Computed values

[r²SCAN] TiP4O12 [C2/c]: ratio of bulk modulus to shear modulus = 0.86, compressional wave velocity = 5.13 km/s, S-wave velocity V_S = 3.46 km/s, Debye velocity = 3.78 km/s, T_Debye = 483 K, minimum phonon thermal conductivity = 1.2 W m-1 K-1
[r²SCAN] MgAg6Al5 [Cmmm]: average Bader charge of Mg = 1.59 e, average Bader charge of Ag = -0.85 e, average Bader charge of Al = 0.71 e